formula & symmetry & system & functional & result \\
\hline
ordered Ga0.8Al0.2P & Imm2, No. 44 & -1% equibiaxial strain in (010) & PBE & longest distance from Al to its first shell of neighbours 2.375 Å; strain normal to the (010) plane 0.548 % \\
Ga2AlSb3 & Imm2, No. 44 & +1% uniaxial deformation along [100] & PBE & longest distance from Al to its first shell of neighbours 2.704 Å; mean transverse strain -0.232 % \\
Ti6AlInC2 & Pmma, No. 51 & +3% equibiaxial strain in (100) & PBEsol & longest distance from Al to its first shell of neighbours 3.002 Å; strain normal to the (100) plane -1.689 % \\
ordered Ga0.5Al0.5N & Pmn2_1, No. 31 & - & PBE & longest distance from Al to its first shell of neighbours 1.920 Å \\
aluminum tantalate & Cmmm, No. 65 & -1% equibiaxial strain in (100) & PBE & longest distance from Al to its first shell of neighbours 1.941 Å; strain normal to the (100) plane 0.195 % \\
PtCu2Al & C2/m, No. 12 & -1% uniaxial deformation along [100] & PBE & longest distance from Al to its first shell of neighbours 2.799 Å; mean transverse strain 0.390 % \\
Ti3Al5 & Pmmm, No. 47 & - & PBEsol & longest distance from Al to its first shell of neighbours 2.925 Å \\
SrCaAl4Si4 & P2/m, No. 10 & -3% equibiaxial strain in (001) & PBE & longest distance from Al to its first shell of neighbours 2.603 Å; strain normal to the (001) plane 1.695 % \\
In2GaAlO6 & Cm, No. 8 & -2.4% equibiaxial strain in (100) & r²SCAN & longest distance from Al to its first shell of neighbours 1.823 Å; strain normal to the (100) plane 2.602 % \\
YScAlN3 & P2/c, No. 13 & at a pressure of 5 GPa & PBEsol & longest distance from Al to its first shell of neighbours 2.248 Å; change in volume -2.379 % \\
NiAl7 & Cmmm, No. 65 & - & PBE & longest distance from Al to its first shell of neighbours 3.097 Å \\
In2AlAsSb2 & F222, No. 22 & +1.5% equibiaxial strain in (001) & PBEsol & longest distance from Al to its first shell of neighbours 3.125 Å; strain normal to the (001) plane -0.994 % \\